Calculated properties

PBEsol run on AuLiTe4 (P2/c) finished: volume = 27 Å³/atom